Simulation summary

Calculations on Ag1 Pd2 Sc3 (space group P4/mmm) with r²SCAN yield a CIELAB lightness of 70, an a* coordinate in CIELAB color space of 9, a CIE b* of 24 and a chroma (C*_ab) of 25.
With r²SCAN, we obtain for P1 S1 Y1 (space group Pnma) a CIELAB lightness of 66, an a* coordinate in CIELAB color space of 0.00, a CIE b* of -2 and a chroma (C*_ab) of 2.
With r²SCAN, we obtain for Ba1 Pt2 Sb2 (space group P2_1/m) a CIELAB lightness of 72, an a* coordinate in CIELAB color space of 3, a CIE b* of 9 and a chroma (C*_ab) of 10.
Calculations on Ir1 Y6 Zn5 (space group Cmmm) with r²SCAN yield a CIELAB lightness of 74, an a* coordinate in CIELAB color space of 0.00, a CIE b* of 1 and a chroma (C*_ab) of 1.
Calculations on Bi1 Pr1 (space group P4/mmm) with r2SCAN+rVV10 yield a CIELAB lightness of 76, an a* coordinate in CIELAB color space of -1, a CIE b* of -2 and a chroma (C*_ab) of 2.
With r²SCAN, we obtain for Pd8Ga2As (space group C2/m) a CIELAB lightness of 78, an a* coordinate in CIELAB color space of 1, a CIE b* of 4 and a chroma (C*_ab) of 4.
With r²SCAN, we obtain for Au1 Cu1 La1 Mg1 (space group F-43m) a CIELAB lightness of 80, an a* coordinate in CIELAB color space of 2, a CIE b* of 11 and a chroma (C*_ab) of 11.
Calculations on La4 S3 Sb1 (space group Pmmm) with r2SCAN+rVV10 yield a CIELAB lightness of 52, an a* coordinate in CIELAB color space of -4, a CIE b* of -8 and a chroma (C*_ab) of 9.
With r2SCAN+rVV10, we obtain for Ge2 La6 P1 Te3 (space group C2/m) a CIELAB lightness of 62, an a* coordinate in CIELAB color space of -3, a CIE b* of -5 and a chroma (C*_ab) of 5.
With r²SCAN, we obtain for Ga3 Pd1 Rh2 Sc3 (space group P-62m) a CIELAB lightness of 77, an a* coordinate in CIELAB color space of -2, a CIE b* of 1 and a chroma (C*_ab) of 2.
Calculations on Mg2Ag2Ga (space group Cmc21) with r²SCAN yield a CIELAB lightness of 88, an a* coordinate in CIELAB color space of 2, a CIE b* of -1 and a chroma (C*_ab) of 3.
With r²SCAN, we obtain for Ba3Zn2In2 (space group C2/m) a CIELAB lightness of 73, an a* coordinate in CIELAB color space of 3, a CIE b* of -1 and a chroma (C*_ab) of 4.
With r2SCAN+rVV10, we obtain for Cs2Ag2Cl5 (space group P4/mmm) a CIELAB lightness of 29, an a* coordinate in CIELAB color space of 9, a CIE b* of 8 and a chroma (C*_ab) of 12.
With r²SCAN, we obtain for Ag1 Cu1 Zn1 Zr1 (space group F-43m) a CIELAB lightness of 71, an a* coordinate in CIELAB color space of 3, a CIE b* of 0.00 and a chroma (C*_ab) of 3.
With r²SCAN, we obtain for La3 P4 Pt4 (space group Immm) a CIELAB lightness of 70, an a* coordinate in CIELAB color space of -1, a CIE b* of 3 and a chroma (C*_ab) of 3.
Calculations on Pd2 Sr5 Zn5 (space group C2/m) with r²SCAN yield a CIELAB lightness of 83, an a* coordinate in CIELAB color space of 0.00, a CIE b* of 10 and a chroma (C*_ab) of 10.
With r²SCAN, we obtain for CaPd3Rh4O12 (space group Im-3) a CIELAB lightness of 65, an a* coordinate in CIELAB color space of 0.00, a CIE b* of -9 and a chroma (C*_ab) of 9.
With r²SCAN, we obtain for Ag1 Ca3 In3 Si2 (space group P-62m) a CIELAB lightness of 83, an a* coordinate in CIELAB color space of -5, a CIE b* of 6 and a chroma (C*_ab) of 7.
Calculations on Cu1 La1 N1 Si1 (space group P4/nmm) with r²SCAN yield a CIELAB lightness of 65, an a* coordinate in CIELAB color space of 8, a CIE b* of 7 and a chroma (C*_ab) of 11.
Calculations on Al1 Pd1 V6 (space group Pm-3) with r²SCAN yield a CIELAB lightness of 83, an a* coordinate in CIELAB color space of 1, a CIE b* of 3 and a chroma (C*_ab) of 3.
Calculations on Ga3 Zn5 (space group Cmmm) with r²SCAN yield a CIELAB lightness of 94, an a* coordinate in CIELAB color space of -1, a CIE b* of -2 and a chroma (C*_ab) of 3.
Calculations on Ag1 Pd2 Sn1 (space group Fm-3m) with r²SCAN yield a CIELAB lightness of 75, an a* coordinate in CIELAB color space of 1, a CIE b* of 20 and a chroma (C*_ab) of 20.
Calculations on Sc6P5S (space group C2/m) with r²SCAN yield a CIELAB lightness of 69, an a* coordinate in CIELAB color space of -2, a CIE b* of 1 and a chroma (C*_ab) of 3.
With r²SCAN, we obtain for Pt1 Sn2 (space group P2_1/c) a CIELAB lightness of 77, an a* coordinate in CIELAB color space of -1, a CIE b* of -7 and a chroma (C*_ab) of 7.
With r²SCAN, we obtain for NbMnFeGe (space group F-43m) a CIELAB lightness of 75, an a* coordinate in CIELAB color space of 4, a CIE b* of -3 and a chroma (C*_ab) of 5.
With r²SCAN, we obtain for Pt1 S4 Sc6 (space group Cmcm) a CIELAB lightness of 74, an a* coordinate in CIELAB color space of 1, a CIE b* of 19 and a chroma (C*_ab) of 19.
With r²SCAN, we obtain for Y4As2PSe (space group P2/m) a CIELAB lightness of 61, an a* coordinate in CIELAB color space of -1, a CIE b* of -5 and a chroma (C*_ab) of 5.
Calculations on Ca2 La2 Zn3 (space group R-3m) with r²SCAN yield a CIELAB lightness of 82, an a* coordinate in CIELAB color space of -1, a CIE b* of 7 and a chroma (C*_ab) of 7.
Calculations on Rh5Ir2Zn (space group I4/mmm) with r²SCAN yield a CIELAB lightness of 90, an a* coordinate in CIELAB color space of 0.00, a CIE b* of 4 and a chroma (C*_ab) of 4.
With r²SCAN, we obtain for Ag1 Au3 Ba4 (space group Pmm2) a CIELAB lightness of 71, an a* coordinate in CIELAB color space of 6, a CIE b* of 8 and a chroma (C*_ab) of 10.
With r²SCAN, we obtain for Au5In6 (space group C2/m) a CIELAB lightness of 91, an a* coordinate in CIELAB color space of -1, a CIE b* of 0.00 and a chroma (C*_ab) of 1.
Calculations on As2 Cu2 K1 Li2 (space group R-3m) with r²SCAN yield a CIELAB lightness of 59, an a* coordinate in CIELAB color space of -7, a CIE b* of 2 and a chroma (C*_ab) of 8.